First-principles data

Formula  Symmetry  Functional  Result
orthorhombic CdSnP14  Pnma, No. 62  r2SCAN  nearest neighbours (P–P) 2.19 Å; nearest neighbours (Cd–P) 2.59 Å; nearest neighbours (Sn–P) 2.68 Å
monoclinic NaHIBr  Cm, No. 8  r2SCAN+rVV10 shifted to the HSE06 gap  refractive index at 589 nm (along b) 1.73; refractive index at 589 nm (perpendicular to the bc plane) 1.73; refractive index at 589 nm (along c) 2.28